[DFT-r2SCAN] CoNi₂Sn₄ (R3̄m), Fe at the Ni position (Fe_Ni), 1 out of 8 (remark: doubtful): cell spin magnetic moment = 7.121 μB
[PBEsol+SOC] CuHfKS₃ (Cmcm), Nb at the Hf position (Nb_Hf), 1 out of 6: cell spin magnetic moment = 0.998 μB, max. atomic spin moment ms = 0.603 μB, highest atom-resolved orbital moment mL in absolute value = 0.072 μB
[DFT-r2SCAN] Cs2GeI4 (I4/mmm), neutral Ge vacancy, 35-atom cell (remark: doubtful: the moment doesn't fit the electron count, so bands are partly filled on this k-mesh): cell spin magnetic moment = 1.485 μB, max. atomic spin moment ms = 0.098 μB
[r2SCAN+rVV10] CrO₄ScZn (Imma), neutral antisite Cr on the Sc sublattice (Cr_Sc), supercell of 28 atoms: cell spin magnetic moment = 3 μB, max. atomic spin moment ms = 2.570 μB
[DFT-PBEsol] Ba₂Cl₂NiO₁₀Te₄ (P1̄), N at the O position (N_O) (site 5 of 5), 1 out of 20 (remark: doubtful: the cell isn't fully relaxed): cell spin magnetic moment = 3 μB, max. atomic spin moment ms = 1.456 μB
[DFT-PBEsol] ordered In₀.₆Ga₀.₄N (Imm2), neutral In vacancy defect (Vac_In) (site 2 of 2), supercell of 30 atoms: cell spin magnetic moment = 3 μB, max. atomic spin moment ms = 0.564 μB
[TASK] NaBeP (P-6m2), Al substituting for Be, 12.5% Al (remark: doubtful): cell spin magnetic moment = 0.444 μB, max. atomic spin moment ms = 0.051 μB
[DFT-r2SCAN] zinc blende aluminum antimonide, vanadium at the Al position, 1 out of 16: cell spin magnetic moment = 2 μB, max. atomic spin moment ms = 2.184 μB